DFT results

oxygen vacancy near the a-Al2O3/a-SiO2 interface, site in the amorphous SiO2 film, 5.9 Å off interface 1, CN = 2 (Si) by HSE06 (remark: one site in one model; not converged with the cell's size; this method missed its lab check) -> transition level above valence band of amorphous Al2O3 (+2/+1) 2.36 eV, transition level below conduction band of amorphous Al2O3 (+2/+1) 3.08 eV, transition level above valence band of amorphous SiO2 (+2/+1) 2.87 eV, transition level below conduction band of amorphous SiO2 (+2/+1) 4.60 eV, transition level above valence band of amorphous Al2O3 (+1/0) 2.45 eV, transition level below conduction band of amorphous Al2O3 (+1/0) 2.99 eV